First-principles data

Crystal  Case  Method  Smallest-magnitude principal component of the carbon-13 HFC tensor [MHz]  ¹³C hyperfine tensor eigenvalue with the second-largest absolute value [MHz]  Largest-magnitude principal component of the carbon-13 HFC tensor [MHz]  Core-polarization contribution to the ¹³C isotropic hyperfine coupling constant [MHz]
diamond (carbon)  B-Mg pair (B$_\text{C}$–Mg$_\text{C}$), charge +1, spin 1, about C3v symmetry, nucleus: C with 4 C at 1.53 to 1.54 Å, 2.35 Å from the atom with the most spin, mean of 6 alike  HSE  8.92  9.06  16.6  -2.44